Simulation summary

rev-vdW-DF2 predicts that Ni(CH3CH(CH3)NC(CH3)NC(CH3)CH3) adsorbed on Al/Ni-terminated NiAl(110) has a d(Ni_ads–Al_surf), shortest of 2.25 Å, a shortest bond from adsorbate Ni to surface Ni of 2.52 Å, a d(C_ads–Al_surf), shortest of 2.07 Å, a d(N_ads–Al_surf), shortest of 1.99 Å, a d(N_ads–Ni_surf), shortest of 2.03 Å and a maximum C-C bond length within the adsorbate of 1.53 Å.